- mohite (Cu<sub>2</sub>SnS<sub>3</sub>), (010) surface plane, 5.7 Å film: PBE (remark: doubtful: it includes the strain energy of another functional's geometry) surface energy γ 0.45 J/m^2
- (11-20) trigonal Ga<sub>3</sub>PAsSb surface in P3m1, trigonal, 4.1 Å film: BLYP (remark: doubtful: it includes the strain energy of another functional's geometry) surface energy γ 0.23 J/m^2
- (110) full-Heusler Co<sub>2</sub>ZrGa surface in Fm-3m, cubic, 4.2 Å film: r2SCAN (remark: doubtful: it includes the strain energy of another functional's geometry) surface energy γ 1.86 J/m^2
- (010) orthorhombic PtGe<sub>2</sub> surface in Pnnm, orthorhombic, 12.4 Å film: SevenNet-0 (machine-learned potential) surface energy γ 0.79 J/m^2
- (110) zinc-blende CdSe surface, 4.3 Å film: BLYP+D3(BJ) surface energy γ 0.55 J/m^2
- (10-10) trigonal ordered In<sub>0.5</sub>Al<sub>0.5</sub>As surface in P-3m1, trigonal, 10.0 Å film: PBEsol surface energy γ 0.68 J/m^2
- (11-20) rhombohedral LaAlO<sub>3</sub> surface in R-3c, rhombohedral, 5.4 Å film: r2SCAN surface energy γ 1.36 J/m^2
- δ-Al3Ni2 in P-3m1, (10-10) surface, 10.5 Å film: PBE surface energy γ 2.16 J/m^2
- (101) tetragonal RuNiSi<sub>4</sub> surface in P4/mmm, tetragonal, 6.4 Å film: PBE surface energy γ 1.08 J/m^2
- (100) tetragonal InGaTe<sub>5</sub> surface in I-4, tetragonal, 15.9 Å film: PBE (remark: doubtful: it includes the strain energy of another functional's geometry) surface energy γ 0.14 J/m^2
- (100) monoclinic GaAl<sub>5</sub> surface in C2/m, monoclinic, 18.1 Å film: PBE (remark: doubtful: it includes the strain energy of another functional's geometry) surface energy γ 0.98 J/m^2
- HfVO4 in Cmmm, (010) surface, 13.3 Å film: PBE (remark: doubtful) surface energy γ 0.64 J/m^2